Q: What does TASK give for intermetallic Ta3Cu5 in P4/mmm?
A: The density of states within about 0.2 eV of the Fermi energy is 0.749 states/eV per atom.

Q: What does DFT-LDA give for Hf2CoAl4 in Cm?
A: The density of states within about 0.2 eV of the Fermi energy is 0.648 states/eV per atom.

Q: What does DFT (PBEsol) give for Ce2O2S in P-3m1 ((0001) plane strained biaxially by +3%, remaining dimensions unchanged) (remark: doubtful)?
A: The density of states within about 0.2 eV of the Fermi energy is 2.780 states/eV per atom.

Q: What does DFT (PBEsol) give for Co3Ir4 in I4/mmm (remark: doubtful)?
A: The density of states within about 0.2 eV of the Fermi energy is 1.165 states/eV per atom.

Q: What does DFT (PBEsol) give for Sr5Pt4 in C2/m?
A: The density of states within about 0.2 eV of the Fermi energy is 0.383 states/eV per atom.

Task: estimate the mBEEF result for lanthanum palladium copper oxide (La2PdCuO6) in R-3 ((0001) plane strained biaxially by +3%, remaining dimensions unchanged).
Answer: density of states within about 0.2 eV of the Fermi energy 0.510 states/eV per atom, strain energy E_s 22.74 meV atom⁻¹ and average of the two in-plane principal stresses (tension taken as positive) 9.994 GPa

Task: estimate the TM result for intermetallic MgZrZn in P4/nmm.
Answer: density of states within about 0.2 eV of the Fermi energy 0.558 states/eV per atom

Task: estimate the HSE06 hybrid DFT result for Zr2NiGeSi in C2/m (+2.4% biaxial strain in the (001) plane).
Answer: density of states within about 0.2 eV of the Fermi energy 0.370 states/eV per atom, strain energy E_s 15.45 meV atom⁻¹ and average of the two in-plane principal stresses (tension taken as positive) 6.287 GPa

Task: estimate the r2SCAN meta-GGA result for lead niobium tantalum oxide (Pb2NbTaO6) in P4/mmm.
Answer: density of states within about 0.2 eV of the Fermi energy 0.416 states/eV per atom

Q: What does DFT (PBEsol) give for intermetallic Nb2Ta3Mo4 in P-3m1 (using the Nb2W3Mo4 cell parameters)?
A: The density of states within about 0.2 eV of the Fermi energy is 0.628 states/eV per atom.

Q: What does DFT (PBEsol) give for rhenium boride (ReB3) in R-3m?
A: The density of states within about 0.2 eV of the Fermi energy is 0.329 states/eV per atom.

Q: What does DFT (PBEsol) give for barium iron cobalt oxide (Ba2FeCoO6) in Fm-3m?
A: The density of states within about 0.2 eV of the Fermi energy is 0.485 states/eV per atom, the DOS spin polarization near E_F is -57.78 %, the Hill shear modulus is 89.30 GPa, the modulus of elasticity (Hill average) is 223.1 GPa, the elastic tensor component C11 is 230.0 GPa and the elastic tensor component C12 is 107.5 GPa.

Task: estimate the r2SCAN meta-GGA result for BaSrNiSbO6 in F-43m.
Answer: density of states within about 0.2 eV of the Fermi energy 0.161 states/eV per atom

Q: What does DFT (PBEsol) give for Ga3AlPBi3 in Pmm2?
A: The density of states within about 0.2 eV of the Fermi energy is 0.081 states/eV per atom, the Hill shear modulus is 24.08 GPa, the modulus of elasticity (Hill average) is 62.15 GPa, the Hill-averaged Poisson ratio is 0.291, the isotropic aggregate V_P is 3.537 km s⁻¹ and the polycrystalline shear wave velocity is 1.922 km s⁻¹.

Q: What does GAM give for MgZn4Se5 in I4/mmm?
A: The density of states within about 0.2 eV of the Fermi energy is 0.242 states/eV per atom.

Task: estimate the HSE06 hybrid DFT result for intermetallic YPd2Al in P6_3/mmc.
Answer: density of states within about 0.2 eV of the Fermi energy 0.460 states/eV per atom, Hill shear modulus 33.27 GPa, modulus of elasticity (Hill average) 90.54 GPa, elastic tensor component C11 158.2 GPa, elastic tensor component C12 103.1 GPa and elastic tensor component C13 77.01 GPa

Task: estimate the DFT-LDA result for HgSnS in Cmcm (at 0.5 GPa).
Answer: density of states within about 0.2 eV of the Fermi energy 0.105 states/eV per atom

Task: estimate the vdW-DF2 result for Hf2InC MAX phase.
Answer: density of states within about 0.2 eV of the Fermi energy 0.255 states/eV per atom

Q: What does r2SCAN meta-GGA give for calcium iridium oxide (Ca3IrO6) in Fm-3m (remark: doubtful: two programs disagree under PBEsol)?
A: The density of states within about 0.2 eV of the Fermi energy is 0.691 states/eV per atom.

Task: estimate the r2SCAN meta-GGA result for RuCo3GeSi3 in R3 ((0001) plane strained biaxially by -3%, remaining dimensions unchanged).
Answer: density of states within about 0.2 eV of the Fermi energy 0.327 states/eV per atom, DOS spin polarization near E_F -65.07 % and largest atomic spin magnetic moment 0.386 Bohr magnetons

Task: estimate the OFR2 result for lanthanum palladium platinum silicide (La2Pd5PtSi) in Cm (using the Y2Pd5PtSi cell parameters).
Answer: density of states within about 0.2 eV of the Fermi energy 0.367 states/eV per atom

Q: What does DFT (PBEsol) give for rock-salt HgTe in Fm-3m (at 4 GPa)?
A: The density of states within about 0.2 eV of the Fermi energy is 0.513 states/eV per atom and the average electron speed at the Fermi level is 9.609 10⁵ m/s.

Q: What does DFT (PBEsol) give for hafnium oxide (Hf4O) in Pm-3m?
A: The density of states within about 0.2 eV of the Fermi energy is 0.700 states/eV per atom, the Hill shear modulus is 86.74 GPa, the modulus of elasticity (Hill average) is 218.8 GPa, the elastic tensor component C11 is 243.1 GPa, the elastic tensor component C12 is 107.3 GPa and the elastic tensor component C44 is 102.2 GPa.

Q: What does BEEF-vdW give for intermetallic MoCo5 in Cmmm (biaxially strained by +1.5% in the (100) plane)?
A: The density of states within about 0.2 eV of the Fermi energy is 1.173 states/eV per atom, the DOS spin polarization near E_F is -45.98 % and the largest atomic spin magnetic moment is 1.419 Bohr magnetons.